First-principles data

## monoclinic ordered MgSn0.5Ge0.5N2 [Pc]
PBEsol results
lowest optical phonon at the zone centre (negative if imaginary): 119.8 cm⁻¹

## tetragonal C2HfO8Sn [I-4m2], under 1.5 GPa pressure
PBEsol results
lattice constant a: 6.411 Å
lattice constant c: 5.386 Å
density: 6.739 g/cm³
mean distance to the nearest neighbour: 1.518 Å
mean distance from the Sn site to its 8 nearest neighbours: 2.147 Å